DFT results

Formula & Space group & Case & Functional & Remark & Workfunction [eV] \\
\hline
MoRh$_{2}$ & Pnma & (0 0 1) face, slab thickness = 4.1 Å & BEEF-vdW & - & 4.45 \\
BaZn$_{2}$AlSn & I4mm & (1 0 0) face, slab thickness = 9.2 Å & rMS-RPBEl & - & 3.33 \\
platinum monosilicide & - & (101) surface slab, thickness t ≈ 8 Å & GGA-PBEsol & - & 4.73 \\
YCu4Zn2 & I4/mmm & (101) surface, 11.6 Å film & HSE & - & 4.46 \\
HfNb$_{2}$Sn & P2$_{1}$/m & (0 1 0) face, slab thickness = 5.4 Å & r2SCAN+D3(BJ)+SOC & - & 3.88 \\
Pd$_{8}$Te & - & (110) surface slab, thickness ~12 Å, Cu replacing the outermost Pd atoms & HSE & - & 4.14 \\
Y$_{2}$ScIn$_{2}$ & P4/mbm & (1 0 0) face, slab thickness = 3.9 Å & GGA-PBEsol & - & 3.41 \\
Hf$_{2}$Au$_{3}$ & - & (110) surface slab, thickness ~7 Å, Hg replacing the outermost Au atoms & DFT-LDA & - & 4.48 \\
ThAu$_{2}$Si$_{2}$ & I4/mmm & (1 0 0) face, slab thickness = 6.5 Å & r²SCAN & - & 4.41 \\
CuGeP$_{2}$ & I$\bar{4}$2d & (1 1 0) face, slab thickness = 3.7 Å & r2SCAN+D3(BJ) & - & 5.46 \\
CaMg$_{5}$Cu$_{2}$ & Immm & (0 1 0) face, slab thickness = 12.3 Å & HSEsol & - & 3.40 \\
Rh$_{2}$AgSi & P4/mmm & (1 1 0) face, slab thickness = 4.0 Å & HSE & - & 4.77 \\
La$_{2}$ScZn & P4mm & (1 1 0) face, slab thickness = 10.0 Å & N12-SX & - & 2.75 \\
CaZnIn & P$\bar{6}$2m & (10$\bar{1}$0) face, slab thickness = 18.8 Å & r²SCAN & - & 3.00 \\
Sr$_{3}$Ga$_{4}$ & Immm & (1 0 0) face, slab thickness = 10.7 Å & r2SCAN+D3(BJ)-ATM & - & 3.01 \\
WRu$_{3}$CoSi$_{5}$ & P4mm & (1 1 0) face, slab thickness = 8.2 Å & GGA-PBEsol & doubtful: the k-mesh, or the interpolation on it, may be too coarse & 4.89 \\
Sr$_{2}$NbO$_{4}$ & I4/mmm & (1 0 0) face, slab thickness = 8.0 Å & r²SCAN & - & 2.22 \\
Ba3CaMg2 & P4/mmm & (101) surface, 8.2 Å film & r2SCAN+SOC & - & 2.56 \\
PbNbF$_{6}$ & Fm$\bar{3}$m & (1 1 0) face, slab thickness = 9.4 Å & GGA-PBEsol & - & 3.48 \\
zirconium(IV) telluride & P6$_{3}$mc & free-standing 2D crystal, 1 layer thick & DFT-LDA & doubtful & 5.12 \\
ordered Hf$_{0.5}$Zr$_{2.5}$Ru$_{2}$ & P4/mmm & (1 1 0) face, slab thickness = 4.6 Å & r²SCAN & - & 3.88 \\
Sc5Cu4Al & - & (101) film, about 13 Å thick ({510} on the underlying cubic axes), with Pd for the outermost Cu & r²SCAN & doubtful & 3.74 \\
Rb$_{2}$OsF$_{6}$ & Fm$\bar{3}$m & (1 1 1) face, slab thickness = 14.9 Å & r²SCAN & doubtful: the run may have ended in a false, metastable or unconverged electronic or spin state & 3.91 \\
LaScGa$_{2}$ & Fm$\bar{3}$m & (1 1 0) face, slab thickness = 7.5 Å & HSE & - & 3.74 \\